When the reaction Al* + F* + SiCl4(g) → AlCl* + SiFCl3(g) at the added Al atom (originally bonded to 5 F) on α-AlF3(01-12) with a single AlF3 ad-unit (A = 1.92 nm² per surface cell) is calculated with ωB97M-V//r²SCAN+rVV10 (remark: not checked against measurements), the reaction energy of ligand uptake is -0.24 eV.

We ran ωB97M-V//r²SCAN+rVV10 on the reaction Al(OCH3)* + F* + CH3OH(g) → Al(OCH3)2* + HF(g) at a top Al atom (originally bonded to 3 F and 3 O) on fluorinated α-Al2O3(0001) with 10.2×10¹⁴ F/cm² (restructured surface, 1.37 nm² supercell) (remark: not checked against measurements; the starting site has a lower form; the surface has many rebuilt forms, and lower ones may exist) and found that its reaction energy of ligand uptake is -0.19 eV.

We ran RPBE//r²SCAN+rVV10 on the reaction Hf(hfac)2* + Hhfac(g) → Hf(hfac)3* + H* (on O) at a top Hf atom (originally bonded to 5 O) on pristine amorphous HfO2 surface (A = 1.19 nm² per surface cell) (remark: not checked against measurements; a state may be metastable; crowded by its periodic images; one patch of a glass that a learned potential made) and found that its reaction energy of ligand uptake is -0.23 eV.